We ran r2SCAN+rVV10 on the (001) surface of Ni2Pd3Te5Se5 [Cm] (no spin) and found that its surface energy is 0.36 J/m².
We ran r²SCAN on a (010) slab of orthorhombic Sc$_2$B$_3$C [Pmma] and found that its surface energy is 3.23 J/m².